* SbOBr (antimony oxybromide) (Cmcm, #63): HSE06 theoretical band gap 1.45 eV
* KTaS2 (P6_3/mmc, #194): HSE06 theoretical band gap 1.25 eV
* ZrIBr (C2/m, #12): HSE06 theoretical band gap 0.93 eV
* HgZn2S3 (Imm2, #44): GW (G0W0@r2SCAN) theoretical band gap 2.22 eV
* Nb6PdSn (Pm-3, #200): LDA theoretical band gap 0.00 eV
* ordered K0.5Li0.5BeF3 (P1, #1): r2SCAN+rVV10 theoretical band gap 8.46 eV
* Cs2CdSnF6 (Fm-3m, #225): HSE06 theoretical band gap 4.07 eV
* K4CdP2 (R-3m): G0W0 with spin-orbit coupling theoretical band gap 1.97 eV